## Ni3Se4V (P-43m, no. 215), point defect Mn(V), 1 in every 4 substituted
PBEsol+DMFT results
largest long-lived d-shell local moment in the paramagnetic state: 1.344 μ_B
maximum instantaneous local moment of a d shell: 2.525 μ_B

## NiSi2Sr (R3m, no. 160), point defect Vac(Sr)[0], periodic cell with 32 atoms
PBEsol+DMFT results
largest long-lived d-shell local moment in the paramagnetic state: 0.021 μ_B
maximum instantaneous local moment of a d shell: 0.929 μ_B

## Al5Mn2V (I4/mmm, no. 139)
PBEsol+DMFT results
largest long-lived d-shell local moment in the paramagnetic state: 2.127 μ_B
maximum instantaneous local moment of a d shell: 2.668 μ_B

## FeGaGe (Fddd, no. 70)
PBEsol+DMFT results
largest long-lived d-shell local moment in the paramagnetic state: 0.903 μ_B
maximum instantaneous local moment of a d shell: 1.887 μ_B

## LaPRh2Si (I4mm, no. 107)
PBEsol+DMFT results
largest long-lived d-shell local moment in the paramagnetic state: 0.076 μ_B
maximum instantaneous local moment of a d shell: 1.197 μ_B
m*/m_band: 1.095

## chalcopyrite cadmium silicon diarsenide, point defect Mn(Si), doped with 10% manganese
PBEsol+DMFT results
largest long-lived d-shell local moment in the paramagnetic state: 3.955 μ_B
maximum instantaneous local moment of a d shell: 4.113 μ_B

## NiAg8 (I4/mmm), neutral O interstitial, 27-atom cell
PBEsol+DMFT results
largest long-lived d-shell local moment in the paramagnetic state: 0.537 μ_B
maximum instantaneous local moment of a d shell: 1.040 μ_B

## trirutile-type nickel tantalate, point defect Fe(Ni), 1 in every 4 substituted
PBEsol+DMFT results
largest long-lived d-shell local moment in the paramagnetic state: 3.787 μ_B
maximum instantaneous local moment of a d shell: 3.819 μ_B

## Ni3Fe (P63/mmc)
PBEsol+DMFT results
largest long-lived d-shell local moment in the paramagnetic state: 2.473 μ_B
maximum instantaneous local moment of a d shell: 2.718 μ_B

## CrN5Nb2Ta2(110) surface (I4mm, no. 107), slab thickness = 4.3 Å
PBEsol+DMFT results
remark: not the ground state
largest long-lived d-shell local moment in the paramagnetic state: 3.353 μ_B
maximum instantaneous local moment of a d shell: 3.604 μ_B

## Fe13Co3 (P4/mmm)
PBEsol+DMFT results
largest long-lived d-shell local moment in the paramagnetic state: 2.105 μ_B
maximum instantaneous local moment of a d shell: 2.507 μ_B

## CdCl2-type nickel(IV) oxide, two-dimensional (2D) nanosheet, 1L nanosheet
PBEsol+DMFT results
largest long-lived d-shell local moment in the paramagnetic state: 0.000 μ_B
maximum instantaneous local moment of a d shell: 1.190 μ_B